{"formula": "Ca2NiZn7 intermetallic", "sg": "C222", "case": "point defect Ag_Zn (site 2 of 5), 1 out of 21", "xc": "r2SCAN", "remark": "doubtful", "N(E) within ~0.4 eV of EF [states/eV per atom]": 0.441}
{"formula": "magnesium gallium germanide Mg2GaGe", "sg": "P2_1/m", "case": "point defect Ga_i⁰, supercell size: 32 atoms", "xc": "HSE06", "N(E) within ~0.4 eV of EF [states/eV per atom]": 0.238}
{"formula": "cubic Laves phase lanthanum dialuminide", "xc": "HSE06", "N(E) within ~0.4 eV of EF [states/eV per atom]": 0.469}
{"formula": "W4Mo5", "sg": "I4/mmm", "case": "V substituting for W, 25% V", "xc": "r2SCAN", "N(E) within ~0.4 eV of EF [states/eV per atom]": 0.488}
{"formula": "NiAg8In5 intermetallic", "sg": "Pm", "xc": "PBEsol", "N(E) within ~0.4 eV of EF [states/eV per atom]": 0.342}
{"formula": "calcium palladium silicide Ca2Pd2Si", "sg": "Fdd2", "case": "point defect Si_Pd⁰, supercell size: 30 atoms", "xc": "HSE12s", "N(E) within ~0.4 eV of EF [states/eV per atom]": 0.277}
{"formula": "gold nickel telluride AuNi5Te8", "sg": "I-4m2", "case": "point defect Pt_Ni (4-fold site), 1 out of 10", "xc": "HSE06", "N(E) within ~0.4 eV of EF [states/eV per atom]": 0.441}
{"formula": "VCo4Al5 intermetallic", "sg": "P4/mmm", "xc": "r2SCAN", "N(E) within ~0.4 eV of EF [states/eV per atom]": 0.456}
{"formula": "PtAuCuIn intermetallic", "sg": "I-4m2", "case": "point defect Mn_Pt, 1 out of 8", "xc": "LDA", "N(E) within ~0.4 eV of EF [states/eV per atom]": 0.348, "spin polarisation of the electronic states near the Fermi level [%]": -8.75, "total spin magnetic moment of the cell [μB]": 3.192, "maximum spin magnetic moment on a single atom [μB]": 3.430}
{"formula": "ThSi2-type yttrium disilicide", "xc": "HSEsol", "N(E) within ~0.4 eV of EF [states/eV per atom]": 0.330}
{"formula": "titanium aluminum nitride TiAl3N4", "sg": "I4/mmm", "case": "point defect Pb_Ti, x_Pb = 20%", "xc": "PBEsol", "N(E) within ~0.4 eV of EF [states/eV per atom]": 0.290}
{"formula": "Ta4Ir intermetallic", "sg": "I4/m", "case": "point defect Cu_Ir, 1 out of 5", "xc": "PBEsol", "N(E) within ~0.4 eV of EF [states/eV per atom]": 0.715}